r2SCAN ΔSCF on r2SCAN+rVV10 geometries run on anatase TiO2(001) hydroxylated to 4.7 terminal OH groups/nm², Ti atom (in F2HOTi; bonded to 2 F and O, and to 2 O of the surface) of the adsorbed product of the step O-TiF3* + H2O → O-TiF2(OH)* + HF (earlier: TiF4 binds at O-H and loses F as HF), coverage 0.78 per nm² (remark: its lab check passed, but had no case like this; the real surface's full reconstruction is left out; the product may have lower forms; less sure for a transition metal in a compound) finished: ΔBE_initial(Ti 2p3/2) vs. substrate peak = -0.47 eV